DFT results

| Crystal | Case | Theory | Remark | log10 of the rate constant of the forward reaction in s⁻¹ at 200 °C | log10 of the rate constant of the forward reaction in s⁻¹ at 300 °C | log10 of the rate constant of the forward reaction in s⁻¹ at 400 °C |
|---|---|---|---|---|---|---|
| reaction MoCp(CO)2(NO)* → MoCp(CO)(NO)* + CO* on Mo(110) precovered with 1.1 (Cp) per nm² | slab cell with a surface area of 1.75 nm² | harmonic transition-state theory on optB88-vdW//rev-vdW-DF2 | the same calculation in rev-vdW-DF2 missed its lab check on clean surfaces' barriers; it may split as it lands; the barrier may be too high, as the path starts above the reactants' lowest state; may be too fast, as any rise to the separated fragments isn't counted | 5.5 | 6.9 | 7.8 |
| HF* → F* + H* on CO-precovered Ru(0001) (3.9 CO/nm²) | slab cell with a surface area of 1.02 nm² | harmonic transition-state theory on RPBE//rev-vdW-DF2 | the reactant is unbound in this method, so this means little | 9.8 | 10.4 | 10.8 |